Calculated properties

We ran LC-ωPBE-D3(BJ)/SMD//B3LYP-D4 with no outer waters on the aqueous conversion of [Cd(C2O4)(OH)(H2O)2]⁻ (distorted trigonal bipyramidal, singlet, ligand bound by 2 carboxyl O) to [Cd(C2O4)(OH)(H2O)]⁻ (tetrahedral, singlet, ligand bound by 2 carboxyl O) (balanced by liquid water; ligand, in any protonation state: oxalate) (remark: not checked against measurements) and found that its standard Gibbs energy change at 25 °C is -1.6 kJ/mol.
When the aqueous conversion of [Sn(C2O4)(OH)3(H2O)]⁻ (distorted octahedral, singlet, ligand bound by 2 carboxyl O) to [Sn(C2O4)(OH)3]⁻ (trigonal bipyramidal, singlet, ligand bound by 2 carboxyl O) (balanced by liquid water; ligand, in any protonation state: oxalate) is calculated with PBE0-D3(BJ)/SMD//B3LYP-D4 with no outer waters (remark: not checked against measurements), the standard Gibbs energy change at 25 °C is 8.0 kJ/mol.
When the aqueous conversion of [Ce(C2H4NO2)3(H2O)3] (tricapped trigonal prismatic, doublet, ligand bound by 3 amine N and 3 carboxyl O) to [Ce(C2H4NO2)3(H2O)2] (dodecahedral, doublet, ligand bound by 3 amine N and 3 carboxyl O) (balanced by liquid water; ligand, in any protonation state: glycinate) is calculated with PBE0-D3(BJ)/SMD//B3LYP-D4 with no outer waters (remark: not checked against measurements), the standard Gibbs energy change at 25 °C is -8.5 kJ/mol.
When the aqueous conversion of [Ce(C6H4O2)2(H2O)4]⁻ (square antiprismatic, doublet, ligand bound by 4 phenolic O) to [Ce(C6H4O2)2(H2O)4]⁻ (dodecahedral, doublet, ligand bound by 4 phenolic O) (ligand, in any protonation state: catecholate) is calculated with ωB97M-V/SMD//B3LYP-D4 with 12 explicit outer waters and a learned potential's vibrations (remark: not checked against measurements; unsure by about 10 kJ/mol), the standard Gibbs energy change at 25 °C is 18.0 kJ/mol.
We ran ωB97M-V/SMD//B3LYP-D4 with 12 explicit outer waters and a learned potential's vibrations on the aqueous conversion of [La(C6H4O2)2(H2O)5]⁻ (tricapped trigonal prismatic, singlet, ligand bound by 4 phenolic O) to [La(C6H4O2)2(H2O)3]⁻ (capped octahedral, singlet, ligand bound by 4 phenolic O) (balanced by liquid water; ligand, in any protonation state: catecholate) (remark: not checked against measurements; unsure by about 10 kJ/mol) and found that its standard Gibbs energy change at 25 °C is 10.0 kJ/mol.
We ran ωB97M-V/SMD//B3LYP-D4 with 12 explicit outer waters and a learned potential's vibrations on the aqueous conversion of [Co(CH2N5)2(OH)(H2O)]⁻ (tetrahedral, quartet, ligand bound by 2 ring N) to [Co(CH2N5)2(OH)(H2O)2]⁻ (trigonal bipyramidal, quartet, ligand bound by 2 ring N) (balanced by liquid water; ligand, in any protonation state: 5-aminotetrazolate) (remark: not checked against measurements; unsure by about 10 kJ/mol) and found that its standard Gibbs energy change at 25 °C is 1.0 kJ/mol.
When the aqueous conversion of [Au(C10H13N2O8)(OH)]⁻ (square planar, singlet, ligand bound by 1 amine N and 2 carboxyl O, protonated at carboxyl O) to [Au(C10H12N2O8)]⁻ (square planar, singlet, ligand bound by 2 amine N and 2 carboxyl O) (balanced by liquid water; ligand, in any protonation state: ethylenediaminetetraacetate) is calculated with ωB97M-V/SMD//B3LYP-D4 with 12 explicit outer waters and a learned potential's vibrations (remark: not checked against measurements; unsure by about 10 kJ/mol), the standard Gibbs energy change at 25 °C is 33.0 kJ/mol.
We ran ωB97M-V/SMD//B3LYP-D4 with 12 explicit outer waters and a learned potential's vibrations on the aqueous conversion of [Cr(CH3N5)(OH)2(H2O)3]⁺ (octahedral, quartet, ligand bound by 1 ring N, protonated at ring N) to [Cr(CH2N5)(OH)(H2O)4]⁺ (octahedral, quartet, ligand bound by 1 ring N) (balanced by liquid water; ligand, in any protonation state: 5-aminotetrazolate) (remark: not checked against measurements; unsure by about 10 kJ/mol) and found that its standard Gibbs energy change at 25 °C is 7.0 kJ/mol.
When the aqueous conversion of [Ti(H2PO4)(H2O)5]²⁺ (octahedral, doublet, ligand bound by 1 phosphoryl O, protonated at phosphoryl O ×2) to [Ti(H2PO4)(H2O)6]²⁺ (pentagonal bipyramidal, doublet, ligand bound by 1 phosphoryl O, protonated at phosphoryl O ×2) (balanced by liquid water; ligand, in any protonation state: phosphate) is calculated with r²SCAN-D4/SMD//B3LYP-D4 with no outer waters (remark: not checked against measurements), the standard Gibbs energy change at 25 °C is 16.0 kJ/mol.
When the aqueous conversion of [Cu(C5HF6O2)(H2O)4]⁺ (octahedral, doublet, ligand bound by 2 carbonyl O) to [Cu(C5HF6O2)(H2O)3]⁺ (square pyramidal, doublet, ligand bound by 2 carbonyl O) (balanced by liquid water; ligand, in any protonation state: hexafluoroacetylacetonate) is calculated with PBE0-D3(BJ)/SMD//B3LYP-D4 with no outer waters (remark: not checked against measurements), the standard Gibbs energy change at 25 °C is 1.0 kJ/mol.
When the aqueous conversion of [Ce(C6H5O7)(OH)(H2O)4]⁻ (distorted dodecahedral, doublet, ligand bound by 1 alcohol OH and 2 carboxyl O, protonated at coordinated alcohol O) to [Ce(C6H5O7)(OH)(H2O)3]⁻ (pentagonal bipyramidal, doublet, ligand bound by 1 alcohol OH and 2 carboxyl O, protonated at coordinated alcohol O) (balanced by liquid water; ligand, in any protonation state: citrate) is calculated with ωB97M-V/SMD//B3LYP-D4 with no outer waters (remark: not checked against measurements), the standard Gibbs energy change at 25 °C is -7.7 kJ/mol.
When the aqueous conversion of [Sr(C2H7O7P2)(H2O)6]⁺ (square antiprismatic, singlet, ligand bound by 2 phosphoryl O, protonated at alcohol O and phosphoryl O ×3) to [Sr(C2H7O7P2)(H2O)5]⁺ (dodecahedral, singlet, ligand bound by 1 alcohol OH and 2 phosphoryl O, protonated at coordinated alcohol O and phosphoryl O ×3) (balanced by liquid water; ligand, in any protonation state: 1-hydroxyethane-1,1-diphosphonate) is calculated with ωB97M-V/SMD//B3LYP-D4 with 12 explicit outer waters and a learned potential's vibrations (remark: not checked against measurements; unsure by about 10 kJ/mol), the standard Gibbs energy change at 25 °C is 12.0 kJ/mol.
We ran r²SCAN-D4/SMD//B3LYP-D4 with no outer waters on the aqueous conversion of [Ga(C6H19N4)(OH)(H2O)2]³⁺ (octahedral, singlet, ligand bound by 3 amine N, protonated at amine N) to [Ga(C6H18N4)(H2O)2]³⁺ (octahedral, singlet, ligand bound by 4 amine N) (balanced by liquid water; ligand, in any protonation state: triethylenetetramine) (remark: not checked against measurements) and found that its standard Gibbs energy change at 25 °C is 7.7 kJ/mol.
When the aqueous conversion of [Mg(C4H3O6)(H2O)4]⁻ (octahedral, singlet, ligand bound by 1 alcohol O and 1 alcohol OH, protonated at coordinated alcohol O) to [Mg(C4H4O6)(OH)(H2O)2]⁻ (octahedral, singlet, ligand bound by 1 alcohol OH and 2 carboxyl O, protonated at alcohol O and coordinated alcohol O) (balanced by liquid water; ligand, in any protonation state: L-tartrate) is calculated with LC-ωPBE-D3(BJ)/SMD//B3LYP-D4 with no outer waters (remark: not checked against measurements), the standard Gibbs energy change at 25 °C is -11.3 kJ/mol.
When the aqueous conversion of [VO(SO4)(H2O)4] (distorted octahedral, doublet, ligand bound by 1 sulfuryl O) to [VO(SO4)(H2O)3] (octahedral, doublet, ligand bound by 2 sulfuryl O) (balanced by liquid water; ligand, in any protonation state: sulfate) is calculated with r²SCAN-D4/SMD//B3LYP-D4 with no outer waters (remark: not checked against measurements), the standard Gibbs energy change at 25 °C is 2.0 kJ/mol.
We ran ωB97M-V/SMD//B3LYP-D4 with 12 explicit outer waters and a learned potential's vibrations on the aqueous conversion of [MoO2(C4H4O5)(OH)(H2O)]⁻ (octahedral, singlet, ligand bound by 1 alcohol O and 1 carboxyl O, protonated at carboxyl O) to [MoO2(C4H4O5)(OH)]⁻ (octahedral, singlet, ligand bound by 1 alcohol O and 2 carboxyl O, protonated at carboxyl O) (balanced by liquid water; ligand, in any protonation state: L-malate) (remark: not checked against measurements; unsure by about 10 kJ/mol) and found that its standard Gibbs energy change at 25 °C is 5.0 kJ/mol.
We ran LC-ωPBE-D3(BJ)/SMD//B3LYP-D4 with no outer waters on the aqueous conversion of [Zn(NH2OH)3(H2O)3]²⁺ (octahedral, singlet, ligand bound by 1 O on N and 2 amine N, protonated at O on N ×2 and amine N) to [Zn(NH2OH)3(H2O)2]²⁺ (trigonal bipyramidal, singlet, ligand bound by 3 amine N, protonated at O on N ×3) (balanced by liquid water; ligand, in any protonation state: hydroxylamine) (remark: not checked against measurements) and found that its standard Gibbs energy change at 25 °C is 1.0 kJ/mol.
When the aqueous conversion of [Mg(C2O4)(OH)(H2O)3]⁻ (octahedral, singlet, ligand bound by 2 carboxyl O) to [Mg(C2O4)(OH)(H2O)2]⁻ (trigonal bipyramidal, singlet, ligand bound by 2 carboxyl O) (balanced by liquid water; ligand, in any protonation state: oxalate) is calculated with r²SCAN-D4/SMD//B3LYP-D4 with no outer waters (remark: not checked against measurements), the standard Gibbs energy change at 25 °C is 2.9 kJ/mol.
We ran ωB97M-V/SMD//B3LYP-D4 with no outer waters on the aqueous conversion of [Ce(C6H5O7)(OH)(H2O)4] (square antiprismatic, singlet, ligand bound by 1 alcohol O and 2 carboxyl O, protonated at carboxyl O) to [Ce(C6H5O7)(OH)(H2O)2] (octahedral, singlet, ligand bound by 1 alcohol O and 2 carboxyl O, protonated at carboxyl O) (balanced by liquid water; ligand, in any protonation state: citrate) (remark: not checked against measurements) and found that its standard Gibbs energy change at 25 °C is 7.9 kJ/mol.
We ran LC-ωPBE-D3(BJ)/SMD//B3LYP-D4 with no outer waters on the aqueous conversion of [Ga(C7H4O3)(H2O)4]⁺ (octahedral, singlet, ligand bound by 1 carboxyl O and 1 phenolic O) to [Ga(C7H5O3)(OH)(H2O)2]⁺ (trigonal bipyramidal, singlet, ligand bound by 1 carboxyl O and 1 phenolic O, protonated at carboxyl O) (balanced by liquid water; ligand, in any protonation state: salicylate) (remark: not checked against measurements) and found that its standard Gibbs energy change at 25 °C is 12.2 kJ/mol.